Computed values

Within r²SCAN+rVV10, the ligand transfer F* + HCl → Cl* + HF, which hands Cl to the added Zn atom (originally bonded to 5 F) on ZnF2(110) with a single extra ZnF2 formula unit (1.65 nm^2 surface supercell) is found to have a Bader charge of the reacting F atom at the transition state of -0.75 e, a Bader charge of the reacting H atom at the transition state of 0.51 e and a Bader charge of the reacting Cl atom at the transition state of -0.45 e.